Calculated properties

- ZrSi2 [Cmcm], Ar trapped at a vacancy of Si, the lowest of the inequivalent Si sites, Ar next to 12 Si and 4 Zr: DFT (r2SCAN) Bader charge on Ar -0.19 e, Bader atomic volume of argon 16.9 Å^3
- Ta2N [P-31m], Ar migration by the interstitial mechanism, at the highest saddle for diffusion within the (001) plane, Ar next to 6 Ta and 4 N: DFT (r2SCAN) Bader charge on Ar -0.51 e, Bader atomic volume of argon 12.9 Å^3
- cubic TaC [No. 225], one Ar atom captured by the Ta monovacancy, Ar adjacent to 6 C and 12 Ta: DFT (r2SCAN) Bader charge on Ar -0.18 e, Bader atomic volume of argon 13.3 Å^3
- cubic ScAl [No. 221], one Ar atom captured by the Al monovacancy, Ar adjacent to 8 Sc and 1 Al: DFT (r2SCAN) Bader charge on Ar -0.37 e, Bader atomic volume of argon 18.4 Å^3
- MgAl2O4 glass, one Ar atom, at one cell's bottleneck, in a ring of 3 Al, 3 Mg and 6 O atoms, centred 1.5 Å from the nearest atom of the undisturbed glass, closest contact Ar to Mg 2.57 Å, at the transition state: r2SCAN+rVV10 (remark: a learned potential made the glass; bonds of the glass change) Bader charge on Ar -0.06 e, largest single-atom displacement of the glass network 1.13 angstrom, glass strain energy 3.24 eV